Within DD-RSH-CAM, MgCrO4 in Cmcm is found to have a calculated energy by which the lowest direct gap exceeds the band gap with the DD-RSH-CAM functional of 0.09 eV. Within HSE06, as a correction to r2SCAN+rVV10, the (10-1) surface of RbAu(SeO4)2 in C2/m is found to have a HSE06 ionization potential of 8.99 eV and an EA (HSE06) of 5.87 eV. Within DFT (r2SCAN), MgPd₃Ga₂ in P3̄m1 is found to have a shear modulus μ of 36 GPa and an elastic modulus (E) of 98 GPa. Within hybrid DFT (HSE06), HgWO₄ in C2/c is found to have a calculated min. direct gap of 4.08 eV. Ir₂NbAl in I4/mmm was studied in DFT (r2SCAN), where its bulk modulus equals 263 GPa. Within DFT (r2SCAN), Cu2HfSe3 in Cc is found to have a ΔHf of -0.71 eV atom⁻¹. SrCu₆Si₂ in P4/mmm was studied in DFT (r2SCAN), where its density ρ equals 6.58 g/cm³, its decomposition energy (negative if stable) equals 42 meV per atom, its cohesive energy Ec equals 4.01 eV atom⁻¹ and its total DOS at the Fermi energy equals 0.29 per eV per atom. Within rev-vdW-DF2, InAsTe₃ in Cmc2₁ is found to have a calculated offset of the lowest direct gap above the band gap Eg in a free-standing single layer of 0.23 eV, an IP of the freestanding monolayer of 5.249 eV, a vacuum level offset ΔE_vac between the two sides of an isolated layer of 0.00 eV, a calculated band gap increase from bulk to freestanding monolayer of 0.22 eV and a total magnetic moment per area of an isolated single layer of 0 μB per nm².